Calculated properties

According to SevenNet-0 (machine-learned potential), a lead-on-zirconium substitution in tetragonal SnZrTe [P4/nmm] (1/8 substitution) has an energy of substitution of 2.17 eV.

According to r²SCAN+D3(BJ)-ATM, an arsenic-on-oxygen substitution (7-fold site) in tetragonal TaRbCs$_2$O$_8$ [I-42m] (1/16 substitution) (remark: doubtful: it includes the strain energy of another functional's geometry) has an energy of substitution of 2.13 eV.

At the GGA-PBE level, a lanthanum-on-scandium substitution in orthorhombic scandium orthotantalate (ScTaO$_4$) [Pnc2] (1/4 substitution) (remark: doubtful: it includes the strain energy of another functional's geometry) shows an energy of substitution of 0.75 eV.

According to GGA-PBE, a tantalum-on-niobium substitution in anti-NiAs-type niobium(III) nitride (1/18 substitution) has an energy of substitution of 0.16 eV.

At the GGA-PBEsol level, an arsenic-on-selenium substitution (6-fold site) in triclinic Ge$_3$Sc$_2$Se$_3$Te$_3$ [P-1] (1/9 substitution) shows an energy of substitution of 0.70 eV.

At the GGA-PBE level, a bromine-on-tellurium substitution (next to 1 Hf and 2 Zr) in a sheet of NbZrHfTe$_6$ (1/18 substitution) (remark: doubtful: it includes the strain energy of another functional's geometry) shows an energy of substitution of -0.73 eV.

According to LDA, a silicon-on-arsenic substitution (next to 3 Ga and 1 In) in rhombohedral GaIn$_3$P$_2$As$_2$ [R3m] (1/8 substitution) (remark: doubtful: it includes the strain energy of another functional's geometry) has an energy of substitution of 1.39 eV.

According to optB88-vdW, a tungsten-on-niobium substitution in monoclinic NbTaO$_5$ [Pm] (1/4 substitution) (remark: doubtful: it includes the strain energy of another functional's geometry) has an energy of substitution of 2.17 eV.

According to PBE+rVV10L, an iodine-on-tellurium substitution in tetragonal hafnium silicon telluride (HfSiTe) [P4/nmm] (1/8 substitution) (remark: doubtful: it includes the strain energy of another functional's geometry) has an energy of substitution of -0.06 eV.

According to GGA-PBE, an arsenic-on-sulfur substitution (site 7 of 7) in triclinic Mo$_2$W$_2$S$_7$Te [P1] (1/14 substitution) (remark: doubtful: it includes the strain energy of another functional's geometry) has an energy of substitution of 1.75 eV.

At the GGA-PBE level, a chlorine-on-selenium substitution (next to 2 Hg and 2 Zn) in orthorhombic HgZn$_2$MgSe$_4$ [Pmm2] (1/16 substitution) shows an energy of substitution of 0.30 eV.

According to GGA-PBE, a silicon-on-gallium substitution (site 2 of 6) in monoclinic Ga$_6$As$_5$Bi [Cm] (1/18 substitution) (remark: doubtful) has an energy of substitution of 0.90 eV.

At the GGA-PBE level, a silicon-on-arsenic substitution in rhombohedral AlGaAsSb [R3m] (1/7 substitution) (remark: doubtful: it includes the strain energy of another functional's geometry) shows an energy of substitution of 1.27 eV.

At the PET-OMat-S (machine-learned potential) level, a copper-on-nickel substitution in rhombohedral NiCoSi$_4$ [R-3m] (1/4 substitution) shows an energy of substitution of 1.52 eV.

According to SevenNet-l3i5+D3(BJ) (machine-learned potential), O substituting for N (site 2 of 2) in beta-Si3N4 [P63/m] (1 in 16) has an energy of substitution of -0.65 eV.

According to PBE+D3(BJ), a niobium-on-tungsten substitution in trigonal MoWS$_2$Se$_2$ [P-3m1] (1/6 substitution) has an energy of substitution of -0.90 eV.